First-principles data

Within r²SCAN on HSE06 geometries, Y on the Ti site in anatase (TiO$_2$) (charge 0, spin 1/2, about C2v symmetry, nucleus: Ti with 6 O at 1.82 to 2.14 Å, 2.14 Å from the atom with the most spin, mean of 2 alike) (remark: a lower, rearranged state exists; in a test radical the isotropic part was over 25% off the all-electron value) is found to have an isotropic ⁴⁷Ti hyperfine coupling a of 3.95 MHz and an axial ⁴⁷Ti hyperfine coupling b (A∥ = a + 2b) of -0.17 MHz.